low-density a-InGaZnO4 (ρ = 4.75 g/cm³), In atom (neighbours O at 2.07, 2.10, 2.14, 2.22 and 2.24 Å; nearest metal Zn at 3.17 Å; 4.54 Å from the defect) at an O vacancy (charge +1; the missing O was bonded to 2 In and 1 Ga; nearest metals Ga at 1.8 Å, In at 2.3 Å, In at 2.6 Å, Zn at 2.7 Å and Ga at 3.1 Å) / DFT (r2SCAN) (remark: a learned potential made the glass; this form is never the stable one in HSE06) / s-like net spin within the atom's PAW radius: 0.003 electrons / l = 1 projected spin population in the atom's PAW augmentation sphere: 0.001 electrons / nd↑ − nd↓ in the atom's PAW sphere: 0.000 electrons